Q: What does DFT-PBEsol give for ordered Si<sub>0.5</sub>Ge<sub>0.125</sub>Sn<sub>0.375</sub> (Amm2) (remark: without LO-TO splitting)?
A: The highest zone-center phonon frequency is 430 cm-1.

Q: What does DFT-r2SCAN give for tetragonal Cs4OBrI (I4mm)?
A: The volume is 45.4 Å³/atom.

Q: What does evGW0@r²SCAN give for Al4C2SSe (I-4) (+1.8% shear strain between [100] and [001])?
A: The calculated smallest direct gap is 2.546 eV.

Q: What does DFT-PBEsol give for MgGa<sub>2</sub>HfO<sub>6</sub> (R3) (+2.4% axial strain in the [11-20] direction)?
A: The lowest optical phonon at the zone centre (negative if imaginary) is 136.8 cm⁻¹, the mean electronic relative permittivity is 4.344 and the long-wavelength refractive index (mean over directions) is 2.084.